Computed values

Calculations on ordered CsLaS0.5Se1.5 (P3m1) with DFT (r2SCAN) yield an elastic Debye temperature of 202.8 K.

Calculations on Li8Ag (I4/mmm) with PET-OMAD-S (machine-learned potential) yield a lowest optical phonon at the zone centre (negative if imaginary) of 123.3 cm⁻¹.

Calculations on BiBr3 (P21/c) with PBE0@PBE yield a calculated smallest direct gap of 4.124 eV.

With DFT-PBEsol, we obtain for Mg3La3NiPd2 (P-62m) (+2% (10-10) biaxial strain) a volume of 23.0 Å³/atom.

With vdW-DF-cx, we obtain for NbOBrI2 (C2/m) a volume of 27.8 Å³/atom.

With DFT (r2SCAN), we obtain for ordered CaAl0.5Ga0.5N (P4mm) (fixed Ca2InGaN2 cell) a mean distance to the nearest neighbour of 2.074 Å and a mean distance from the Al site to its first shell of neighbours of 1.810 Å.

Calculations on AuPbBi (P3m1) with WC yield a density of states within about 0.2 eV of the Fermi level of 0.457 states/eV per atom and a mean Fermi velocity of 9.532 10⁵ m/s.

With DFT-PBEsol, we obtain for Hf3RuRh2 (P4/mmm) (under an applied pressure of 12 GPa) a calculated band gap of 0.00 eV.